1. OsSr2LiN4 (P21/m): r2SCAN electron effective mass m* 4.00 m₀
2. CoCsBr4 (I4122): r2SCAN+U+rVV10 electron effective mass m* 27.00 m₀
3. TcCa2KN4 (Pmn21): r2SCAN electron effective mass m* 3.00 m₀
4. Ta2K3S11 (C2/c): r2SCAN+rVV10 electron effective mass m* 5.90 m₀
5. RuAgRbF6 (P312): r2SCAN electron effective mass m* 33.00 m₀
6. ZnCaRbCl5 (C2/c): r2SCAN+rVV10 electron effective mass m* 0.50 m₀
7. YTl2KBr6 (R3): r2SCAN+rVV10 electron effective mass m* 1.90 m₀
8. Mg5Te4S (P3m1): r2SCAN+rVV10 electron effective mass m* 0.48 m₀
9. BiSbTe3 (P2/m): r2SCAN+rVV10 electron effective mass m* 0.18 m₀
10. KCrUO9N (P21/c): r2SCAN electron effective mass m* 12.00 m₀
11. ThCuTlTe3 (Cmcm): r2SCAN+rVV10 electron effective mass m* 0.91 m₀
12. Cs2NaAlH6 (R-3m): r2SCAN electron effective mass m* 0.42 m₀
13. K2AsBr5 (I4mm): r2SCAN+rVV10 electron effective mass m* 0.59 m₀
14. MnTiP2O8 (R3): r2SCAN+U electron effective mass m* 44.00 m₀
15. PuCoPb2O6 (C2/m): r2SCAN+U electron effective mass m* 5.80 m₀
16. Mg2CaP2 (P-3m1): r2SCAN electron effective mass m* 0.43 m₀
17. LaSe2F (C2/m): r2SCAN electron effective mass m* 0.36 m₀
18. H3O5Tc (P1): r2SCAN+rVV10 electron effective mass m* 4.10 m₀
19. CrSrCsCl6 (P312): r2SCAN+U+rVV10 electron effective mass m* 17.00 m₀
20. AcPuO4(OH)2 (P-1): r2SCAN electron effective mass m* 16.00 m₀
21. InHgSeCl (P3m1): r2SCAN+rVV10 electron effective mass m* 0.24 m₀
22. YCeGeCl2 (P3m1): r2SCAN+rVV10 electron effective mass m* 0.41 m₀
23. SrCsSbBr6 (P312): r2SCAN+rVV10 electron effective mass m* 1.10 m₀
24. Cm2Ti2O5S2 (I4/mmm): r2SCAN electron effective mass m* 0.94 m₀
25. CsSr4(BO3)3 (Ama2): r2SCAN electron effective mass m* 1.10 m₀
26. BiNa3Cl6 (R-3): r2SCAN+rVV10 electron effective mass m* 1.90 m₀
27. Ra2ZrSnO6 (Fm-3m): r2SCAN electron effective mass m* 0.47 m₀
28. Tb7RhI12 (R-3): r2SCAN+rVV10 electron effective mass m* 2.50 m₀
29. RaSiH6 (R-3m): r2SCAN electron effective mass m* 0.33 m₀
30. FeK6Cl8 (Immm): r2SCAN+U+rVV10 electron effective mass m* 46.00 m₀
31. C12H12Cl2N4O4Pd (Cc): r2SCAN+rVV10 electron effective mass m* 3.40 m₀
32. Bi4Mg5Sr (P-3m1): r2SCAN+rVV10 electron effective mass m* 0.31 m₀